Computed values

SiO2(101) (α-cristobalite, 4.9 single silanols/nm²), band of the O-H stretch of weakly hydrogen-bonded OH bonded to Mg and Si (one mode per cell) at the reacting site after the step Mg-O-H* + Hf(NMe2)4 → Mg-O-Hf(NMe2)3* + HNMe2 (earlier: MgCp2 binds at O-H and loses Cp as CpH, then H2O replaces the grafted group's Cp with OH, releasing CpH), cell area 1.6 nm² by r²SCAN+rVV10 (remark: such values missed their lab check in r2SCAN+rVV10; the product may have lower forms) => harmonic vibrational frequency 3658 1/cm, harmonic frequency with H replaced by D 2664 1/cm
α-GaN, F interstitial next to a Zn-for-Ga substitution, charge -1, Cs symmetry, local vibrational mode: the 2nd highest of 6, mostly of atoms other than the defect's F by RPBE at r²SCAN's lattice (remark: may lie within the host's longitudinal optical band) => harmonic frequency 740 1/cm